DFT results

- Li₂CuNpS₄ in P2/m, no. 10: HSE06 calculated bandgap 0.34 eV
- Rb₂LiSbS₄ in Fddd, no. 70: HSE06 calculated bandgap 3.07 eV
- alpha-NaFeO2-type KErSe₂: HSE06 (remark: 4f levels left out) calculated bandgap 2.74 eV
- Rb₂GeF₆ in P6₃mc, no. 186: HSE06 calculated bandgap 8.73 eV
- YRhF6 in R-3: HSE06 calculated bandgap 4.49 eV
- AgCuIn₂Te₄ in I4̄, no. 82: HSE06 calculated bandgap 0.97 eV
- K₃NaVBr₆ in R3̄m, no. 166: HSE06 calculated bandgap 3.82 eV
- MnTcO₄F in C2/m, no. 12: r2SCAN+U calculated bandgap 1.39 eV
- LaY₅N₆ in C2/m, no. 12: HSE06 calculated bandgap 1.08 eV
- C₁₂H₂₄CdN₁₀O₁₀ in P1̄, no. 2: HSE06 calculated bandgap 4.52 eV
- C₁₃H₇ClF₃NO₂S in P1̄, no. 2: r2SCAN+rVV10 calculated bandgap 2.21 eV
- C₁₆H₁₈OS in P1̄, no. 2: r2SCAN+rVV10 calculated bandgap 3.94 eV